Q: What does HSE06 + spin-orbit coupling give for SiTe2 [I-42d]?
A: The thermopower S (undoped, T = 900 K) is -113 μV/K.